First-principles data

Formula  System  Functional  Remark  Vertical CTL from q = +1 to q = 0 with respect to the Si₀.₇₅Ge₀.₂₅ VBM [eV]  Energy gained by relaxing the defect in charge state 0 from the geometry of charge state +1 [eV]  Vertical CTL from q = 0 to q = +1 with respect to the Si₀.₇₅Ge₀.₂₅ VBM [eV]  Energy gained by relaxing the defect in charge state +1 from the geometry of charge state 0 [eV]  Mass-weighted distortion ΔQ (+1/0) [amu^½ Å]
three-coordinated Si bonded to one Ge, one O and one Si near the interface of HfO₂/SiO₂ on Si₀.₇₅Ge₀.₂₅(001) biaxially strained to Si  0.6 Å into the Si0.75Ge0.25 from interface 1, the upper (001) face of Si0.75Ge0.25 against SiO2  HSE06  one site in one model; this method failed its lab check on Si and SiC  0.73  0.47  -0.04  0.31  2.9